r²SCAN+rVV10, harmonic run on trigonal TmAgTe2 [P3m1], element: Te finished: root-mean-square displacement of Te along one axis at 298 K by r2SCAN with dispersion forces = 0.124 Å